Cs2CaAg2(SCN)6·2H2O (P21/c) | r2SCAN+rVV10 | hole mass (at 5° from c) 1.4 m_e | hole mass (at 5° from the normal to the bc plane) 14 m_e | hole mass (along b) 30 m_e
AlGeF5 (Immm) | r²SCAN | hole mass (along a) 1.2 m_e | hole mass (along b) 20 m_e
C6H16N6NiS2 (P-1) | r2SCAN+rVV10 | hole mass (at 2° from b) 3.7 m_e | hole mass (at 16° from [10−1]) 48 m_e
LaLi2KBr6 (R3) | r2SCAN+rVV10 | hole mass (in the ab plane) 7.9 m_e | hole mass (along c) 3.7 m_e
PdNaCsH2 (I4mm) | r²SCAN | hole mass (in the ab plane) 0.47 m_e
C14H10N4O6S (P-1) | r2SCAN+rVV10 | hole mass (at 22° from [1−1−1]) 7.5 m_e | hole mass (at 19° from [1−11]) 14 m_e | hole mass (at 17° from [110]) 23 m_e
TaCu3TeS3 (R3m) | r²SCAN | hole mass (in the ab plane) 0.84 m_e | hole mass (along c) 0.72 m_e
InAgBa2Te5 (Cmc21) | r2SCAN+rVV10 | hole mass (along a) 0.39 m_e | hole mass (along c) 1.4 m_e | hole mass (along b) 32 m_e
GdS2H2Br (P21/m) | r2SCAN+rVV10 | hole mass (along b) 0.57 m_e | hole mass (normal to the bc plane) 2.3 m_e | hole mass (along c) 6.3 m_e
SnCs2S4 (C2/m) | r2SCAN+rVV10 | hole mass (along b) 0.42 m_e | hole mass (along a) 3.5 m_e | hole mass (normal to the ab plane) 37 m_e
ordered FrGa0.5Al0.5Se2 (C2) | r2SCAN+rVV10 | hole mass (at 10° from c) 1.2 m_e | hole mass (at 10° from the normal to the bc plane) 1.5 m_e | hole mass (along b) 48 m_e
CuCdAlS3 (Cm) | r²SCAN | hole mass (along b) 0.40 m_e | hole mass (at 2° from c) 2.6 m_e | hole mass (at 2° from the normal to the bc plane) 29 m_e
AgCu2MgO10Se2 (P1) | r²SCAN | hole mass (at 2° from [110]) 1.8 m_e | hole mass (at 18° from [1−10]) 12 m_e | hole mass (at 18° from the normal to the ab plane) 35 m_e
Na2Cd(SO4)2·2H2O (P21/c) | r²SCAN | hole mass (at 2° from the normal to the ab plane) 2.2 m_e | hole mass (at 2° from a) 5.0 m_e | hole mass (along b) 7.1 m_e
Li2V2O11P2 (P21212) | r²SCAN | hole mass (along b) 8.1 m_e | hole mass (along a) 15 m_e | hole mass (along c) 32 m_e
CdTlKGeTe4 (I222) | r2SCAN+rVV10 | hole mass (along b) 0.37 m_e | hole mass (along a) 1.6 m_e | hole mass (along c) 2.7 m_e
C6H18Cl2N6Pt (P21/c) | r2SCAN+rVV10 | hole mass (at 7° from [101]) 4.6 m_e
Sr3RuN3 (Cmcm) | r²SCAN | hole mass (along c) 0.59 m_e | hole mass (along b) 2.4 m_e | hole mass (along a) 12 m_e
Cs3RbNa2As2 (P3m1) | r2SCAN+rVV10 | hole mass (in the ab plane) 3.6 m_e | hole mass (along c) 5.8 m_e
NpNiCl6 (P-31m) | r2SCAN+U+rVV10 | hole mass (in the ab plane) 16 m_e | hole mass (along c) 6.3 m_e
lithium tetraiodoindate (P21/c) | r2SCAN+rVV10 | hole mass (along b) 1.2 m_e | hole mass (at 4° from a) 3.3 m_e | hole mass (at 4° from the normal to the ab plane) 5.6 m_e
ordered K1.5Na0.5NpSe3 (C2/m) | r2SCAN+rVV10 | hole mass (along b) 6.3 m_e | hole mass (at 13° from the normal to the bc plane) 7.5 m_e | hole mass (at 13° from c) 15 m_e
GeSi2As4 (I-42m) | r²SCAN | hole mass (in the ab plane) 0.23 m_e | hole mass (along c) 0.34 m_e
ScCaBO4 (P21/m) | r²SCAN | hole mass (along b) 0.71 m_e | hole mass (at 5° from [101]) 4.2 m_e | hole mass (at 10° from [10−1]) 19 m_e
W2MnKO8 (C2/m) | r2SCAN+U | hole mass (along a) 3.1 m_e | hole mass (along b) 9.2 m_e
ThLa2Se5 (Pnma) | r2SCAN+rVV10 | hole mass (along c) 0.60 m_e | hole mass (along a) 0.71 m_e | hole mass (along b) 0.85 m_e
ZrAuKS3 (P21/m) | r²SCAN | hole mass (along b) 0.37 m_e | hole mass (along a) 1.8 m_e | hole mass (normal to the ab plane) 5.4 m_e
Zn3LaSb3 (P63/mmc) | r2SCAN+rVV10 | hole mass (in the ab plane) 0.31 m_e | hole mass (along c) 0.62 m_e
AuBaSF (Cmme) | r²SCAN | hole mass (along b) 0.28 m_e | hole mass (along a) 0.31 m_e
InLaS3 (P21/m) | r²SCAN | hole mass (along [10−1]) 0.41 m_e | hole mass (along b) 2.5 m_e | hole mass (at 3° from [101]) 4.3 m_e
TaBi3O7 (P-1) | r²SCAN | hole mass (at 23° from [110]) 0.68 m_e | hole mass (at 17° from [011]) 1.6 m_e | hole mass (at 19° from [1−11]) 2.4 m_e
C12H14Br2N2PdS (P-1) | r2SCAN+rVV10 | hole mass (at 11° from the normal to the bc plane) 19 m_e | hole mass (at 2° from c) 34 m_e